* Li2MgPb [Fm-3m], neutral Pb vacancy, 32-atom cell: SCAN (remark: doubtful) density of states within about 0.4 eV of the Fermi level 0.247 states/eV per atom
* HfSnS2Se2, chlorine dopant on a sulfur site in a sheet, 12.5% Cl doping: DFT (PBEsol) density of states within about 0.4 eV of the Fermi level 0.104 states/eV per atom
* cubic LaTiO3 [Pm-3m]: DFT (PBE) density of states within about 0.4 eV of the Fermi level 0.451 states/eV per atom
* TaSiC2 [P3m1]: AM05 (remark: doubtful) density of states within about 0.4 eV of the Fermi level 0.187 states/eV per atom
* Hf3Mo2WN6 [No. 189]: vdW-DF-C09 density of states within about 0.4 eV of the Fermi level 0.474 states/eV per atom
* InGa2PSb2 [No. 156]: DFT (PBE) density of states within about 0.4 eV of the Fermi level 0.110 states/eV per atom
* HfTaTe4 [P2/m], I substituting for Te (next to 2 Hf and 1 Ta), 1 in 16: DFT (LDA) (remark: doubtful: the cells may differ in a second way, such as a distortion that only some of them made, so their differences needn't come from the stated change) density of states within about 0.4 eV of the Fermi level 0.450 states/eV per atom
* TiW3C2N2 [P3m1], Si substituting for C (next to 6 W), 1 in 8: DFT (PBE) density of states within about 0.4 eV of the Fermi level 0.340 states/eV per atom
* ordered W0.5Mo0.5 [No. 12]: r2SCAN+SOC density of states within about 0.4 eV of the Fermi level 0.506 states/eV per atom
* ordered Sn0.125Ge0.875 [No. 38], neutral missing germanium atom (site 5 of 5), supercell size: 32 atoms: GFN1-xTB (tight binding) density of states within about 0.4 eV of the Fermi level 0.259 states/eV per atom
* TaNbAsP [No. 44]: DFT (PBEsol) density of states within about 0.4 eV of the Fermi level 0.213 states/eV per atom
* MnCoSn2O6 [No. 146]: DFT (PBEsol) (remark: not the ground state; doubtful) density of states within about 0.4 eV of the Fermi level 0.406 states/eV per atom, spin polarisation near the Fermi level -21.35 %